Task: estimate the r²SCAN+rVV10 result for zinc blende Ge<sub>0.5</sub>Si<sub>0.5</sub> in F-43m, #216.
Answer: heat of formation 0.0 eV/atom

Task: estimate the r²SCAN+rVV10 result for tetragonal AgCuCdSiTe<sub>4</sub> in I-4, #82.
Answer: heat of formation -0.2 eV/atom

Q: What does HSE06 give for Zn27O26S in F-43m?
A: The heat of formation is -1.5 eV/atom.

Q: What does r2SCAN give for tetragonal PdCd<sub>3</sub> in I4/mmm, #139?
A: The heat of formation is -0.3 eV/atom.